Calculated properties

CsGeBrI2 in Cm by PBEsol0 → calculated Eg 1.91 eV
TiCuAl intermetallic in P3m1 by GGA-PBE (remark: doubtful: differences from other cells or methods may come from unequal k-meshes, smearings or other settings) → polycrystalline shear modulus in the Voigt-Reuss-Hill approximation 46.25 GPa, Young's modulus (Voigt–Reuss–Hill average) 120.9 GPa, C11 166.7 GPa, C12 61.54 GPa, C13 68.23 GPa, C33 221.2 GPa
Ag2AuSn intermetallic in Pm, lattice fixed to that of Ag2CuSn by GGA-PBE → calculated Eg 0.00 eV
FePt intermetallic in P-6m2 by GGA-PBEsol → mass per unit volume 15.45 g/cm³, average nearest-neighbour interatomic distance 2.655 Å, a-axis lattice constant 2.689 Å, lattice parameter c 4.306 Å, ⟨dNN⟩ (Fe site, 12-fold coordination) 2.672 Å; vs experiment: FePt (tetraferroplatinum, P4/mmm): density = 15.07 g/cm³
Ti3PtSi4 (titanium platinum silicide) in Pm, -4.5% [001] uniaxial strain by GGA-PBEsol → V/N 14.3 Å3/atom
Hf3ZrNb2N6 in P3m1, -1.2% biaxial strain in the (0001) plane by optB88-vdW → mean density of states in a window of roughly ±0.4 eV centred on EF 0.367 states/eV per atom
Ni3Cu3Sn2 intermetallic in Pm, -3% [001] uniaxial strain by revTPSS → mean density of states in a window of roughly ±0.2 eV centred on EF 0.505 states/eV per atom
HfWTi2O8 (hafnium tungsten titanium oxide) in Pm, under uniaxial strain of -4.5% in the [100] direction, other dimensions fixed by SevenNet-0 (machine-learned potential) → E(ε) − E(0) 18.06 meV/atom, uniaxial stress σ (positive in tension) -10.87 GPa
VTa2NbS8 (vanadium tantalum niobium sulfide) in Pmmm by GGA-PBEsol → total magnetic moment per atom 0.07 Bohr magnetons per atom
Zr2NO in R-3m, at 7.5 GPa by GGA-PBEsol → a-axis lattice constant 3.183 Å, lattice parameter c 15.66 Å, mass per unit volume 7.699 g/cm³, average nearest-neighbour interatomic distance 2.232 Å
Pb2BiTaO6 (lead bismuth tantalum oxide) in Pmm2 by rev-vdW-DF2 → formation energy from the elements -1.85 eV per atom
rutile TiO2, +1.5% biaxial strain parallel to (001), zero out-of-plane strain by SevenNet-l3i5 (machine-learned potential) → lowest zone-center optical phonon frequency (negative if imaginary) -171.0 1/cm